{"formula": "CuFeCl₄", "sg": "C2/m, monoclinic", "xc": "rev-vdW-DF2", "net moment [μB/atom]": 0.83}
{"formula": "FeCoB₂", "sg": "Pmn2₁, orthorhombic", "case": "(100) surface, 7.5 Å slab", "xc": "DFT (PBE)", "net moment [μB/atom]": 0.29}
{"formula": "PdNi3", "sg": "Pmmm", "case": "(110) surface, 4.1 Å film", "xc": "DFT-LDA", "net moment [μB/atom]": 0.60}
{"formula": "fct CoPt", "case": "(110) surface, 9.4 Å slab", "xc": "DFT (PBE)", "net moment [μB/atom]": 1.16}
{"formula": "CoFe", "sg": "Imma, orthorhombic", "case": "(001) surface, 7.9 Å slab", "xc": "DFT (PBEsol)", "net moment [μB/atom]": 2.21}
{"formula": "Cr₂SbBr₂I", "sg": "Pmm2, orthorhombic", "case": "two-dimensional crystal, 2L", "xc": "HSE03", "net moment [μB/atom]": 1.07}
{"formula": "MnFeNi₆", "sg": "P4/mmm, tetragonal", "xc": "LDA (VWN)", "net moment [μB/atom]": 1.15}
{"formula": "Co₃Ag", "sg": "Pm-3m, cubic", "xc": "r²SCAN+rVV10", "net moment [μB/atom]": 1.41}
{"formula": "CdCoF₄", "sg": "Cmmm, orthorhombic", "case": "(010) surface, 3.5 Å slab", "xc": "DFT (PBEsol)", "net moment [μB/atom]": 0.50}
{"formula": "O3-NaFeO₂", "case": "(11-20) surface, 4.6 Å slab", "xc": "r2SCAN meta-GGA", "remark": "not the ground state", "net moment [μB/atom]": 1.08}
{"formula": "GdEuO2", "sg": "R3m", "case": "(11-20) surface, 3.8 Å film", "xc": "DFT (PBE)", "net moment [μB/atom]": 3.60}
{"formula": "fcc Ni", "case": "(111) surface, 12.2 Å slab", "xc": "DFT (PBE)", "net moment [μB/atom]": 0.67}